formula  symmetry  case  functional  remark  result  expt.
Mg2ZnHg3Se3Te3  Cm, monoclinic  -  r2SCAN meta-GGA  -  atomic volume 30.3 Å³ per atom  -
SrB2PtO6  R-3, rhombohedral  at 2 GPa  r2SCAN meta-GGA  -  atomic volume 11.3 Å³ per atom  -
NbRu2Al  Fm-3m  +1.6% uniaxial strain along [001], other dimensions held  DFT (PBEsol)  -  density of electronic states g(E) within roughly 0.2 eV on either side of the Fermi level 0.079 states/eV per atom; total energy per atom referenced to zero strain 4.713 meV atom⁻¹; σ (uniaxial, tension positive) 6.487 GPa  -
La6AsP3Se2  C2, monoclinic  -  PET-OMat-S (machine-learned potential)  without LO-TO splitting  highest Γ-point phonon frequency 247 cm^-1  -
Cs3TlF4  R3m, rhombohedral  -1% (0001) biaxial strain  r2SCAN meta-GGA  -  total energy per atom referenced to zero strain 0.538 meV atom⁻¹; mean biaxial stress (tension positive) -0.328 GPa  -
CaLa2Te3  P-3m1, trigonal  +3.6% shear, axes [0001] and [1-100]  r2SCAN meta-GGA  -  density of electronic states g(E) within roughly 0.2 eV on either side of the Fermi level 0.449 states/eV per atom; total energy per atom referenced to zero strain 5.720 meV atom⁻¹; shear stress component 1.523 GPa  -
MgCd2Se3  Cmc21  +2% biaxial strain in the (001) plane  DFT (PBEsol)  -  total energy per atom referenced to zero strain 5.269 meV atom⁻¹; mean biaxial stress (tension positive) 1.514 GPa  -
ZrPdAgSn  F-43m, cubic  -  r2SCAN meta-GGA  -  E_form -0.41 eV per atom  -
chalcopyrite AgAlS2  -  -  DD-RSH-CAM  -  theoretical lowest direct band-gap energy E_dir 3.696 eV  band gap 3.13 eV (chalcopyrite)
Pd4S  P-421c, tetragonal  +2.4% [100] uniaxial strain  PET-OMat-S (machine-learned potential)  -  total energy per atom referenced to zero strain 3.247 meV atom⁻¹; σ (uniaxial, tension positive) 2.866 GPa  -
In2SeCl4  I4/mmm, tetragonal  -  r2SCAN meta-GGA  -  theoretical electronic band gap 1.58 eV  -
TiP  P-6m2, hexagonal  -  HSE06 hybrid DFT  -  density of electronic states g(E) within roughly 0.2 eV on either side of the Fermi level 0.210 states/eV per atom; spin polarization P close to the Fermi level 15.43 %; largest local spin magnetic moment μ_spin 0.650 Bohr magnetons  -
Si5C  P3m1, trigonal  at 2 GPa  HSE06 hybrid DFT  -  density of electronic states g(E) within roughly 0.2 eV on either side of the Fermi level 0.021 states/eV per atom  -
Mg2ZnO3  Immm  -  AFQMC  -  atomization energy per atom 4.686 eV per atom  -
C49 TiSi2  -  -1% (100) biaxial strain  OFR2  -  density of electronic states g(E) within roughly 0.2 eV on either side of the Fermi level 0.260 states/eV per atom; total energy per atom referenced to zero strain 2.440 meV atom⁻¹; mean biaxial stress (tension positive) -2.659 GPa  -
CuIn2AsSe2  I-4m2, tetragonal  -  WC  -  atomic volume 26.1 Å³ per atom  -
Ag2Al2S2TeSe  P1, triclinic  -  DFT (PBEsol)  -  min. optical phonon freq. at Γ (imag. as negative) 29.76 cm^-1  -
B4NP3  P3m1, trigonal  -  DFT-LDA  -  E_form -0.35 eV per atom  -
BaCaMgTe3  Cmcm, orthorhombic  +3% biaxial strain in (100), no Poisson relaxation  r2SCAN meta-GGA  -  static relative permittivity 12.6  -
MgBePb2As4  I-4, tetragonal  -  PET-OMAD-S (machine-learned potential)  -  bulk modulus K 49 GPa  -
LaPtSi  I41md, tetragonal  -1.5% (001) biaxial strain  HSE12  -  min. optical phonon freq. at Γ (imag. as negative) 70.46 cm^-1  -
Mg2SiGeAs4  I-4, tetragonal  -  DFT (PBEsol)  doubtful  static relative permittivity 13.5  -
SrCaNi2Zn  Imm2  -  r2SCAN meta-GGA  -  ρ 5.044 g/cc; average distance from each atom to its closest neighbor 2.694 Å; lattice constant a 4.193 Å; lattice constant b 5.365 Å; lattice parameter c 9.088 Å; average Ni-site bond length (10 nearest neighbors) 2.870 Å  -
Pd2NiGa  P4/mmm, tetragonal  -  HSE06 hybrid DFT  -  atomic volume 13.8 Å³ per atom  -
GaAlPBi  P-4m2, tetragonal  -  PBE0-1/3  -  theoretical lowest direct band-gap energy E_dir 1.397 eV  -
Ni2CuGa  P4/mmm  -  r2SCAN meta-GGA  -  lattice constant a 3.668 Å; lattice parameter c 3.362 Å; ρ 9.199 g/cc; average distance from each atom to its closest neighbor 2.488 Å; minimum first-shell coordination distance d_min of Ga 2.488 Å; maximum first-shell Ga–neighbour separation r_max 2.594 Å  -
zinc blende GaSb  F-43m, cubic  -2% (001) biaxial strain  HSE06 hybrid DFT  -  theoretical lowest direct band-gap energy E_dir 0.906 eV; total energy per atom referenced to zero strain 7.474 meV atom⁻¹; mean biaxial stress (tension positive) -2.020 GPa  unstrained GaSb (sphalerite, F-43m): band gap 0.7 eV
Ti3Cu2  I4/mmm  -  DFT (PBEsol)  -  elastic constant C33 172.2 GPa; elastic constant C44 87.74 GPa; Poisson's ratio (Hill) 0.318; polycrystalline longitudinal sound velocity 5.825 km s⁻¹; polycrystalline transverse sound velocity 3.012 km s⁻¹; θ_D from elastic constants 413.0 K  Cu0.4Ti0.6 (alloy, amorphous): Debye temperature 306 K (calorimetric, melt-spun ribbon, from low-temperature T^3 term, pulse calorimetry)
Fr2Cd2BrCl5  Amm2  -  DD-RSH-CAM  -  theoretical electronic band gap 6.44 eV  -
WInO4  Cmmm  +3% biaxial strain in the (001) plane, other dimensions held  PET-MAD-S 1.6 (machine-learned potential)  without LO-TO splitting  highest Γ-point phonon frequency 767 cm^-1  -
CaTiCu2  P4/mmm, tetragonal  -  HSE12  -  net magnetic moment μ 0.23 μB per atom  -
ZrSeTe  F-43m, cubic  -  DFT (PBEsol)  without LO-TO splitting  highest Γ-point phonon frequency 231 cm^-1  -